First-principles data

- Ba2Nb2O7 (C2/m), -1.5% uniaxial strain along [010]: DFT-r2SCAN (remark: without LO-TO splitting) highest optical phonon frequency at Γ 889 1/cm
- Ti3NiPd2Ge3 (Amm2), +1.5% uniaxial strain along [100]: r2SCAN+SOC density of states within about 0.2 eV of the Fermi energy 0.510 states/eV per atom, strain energy 1.505 meV per atom, applied uniaxial stress (σ > 0 for tension) 2.181 GPa
- CaAgBi (F-43m): DFT-PBEsol mean atomic volume 26.9 Å³/atom
- In4AsBi3 (R3m): SevenNet-l3i5 (machine-learned potential) VRH shear modulus G 10.44 GPa, Young's modulus E in the Hill approximation 28.82 GPa, second-order elastic constant C11 52.76 GPa, second-order elastic constant C12 34.25 GPa, second-order elastic constant C13 31.59 GPa, second-order elastic constant C33 63.72 GPa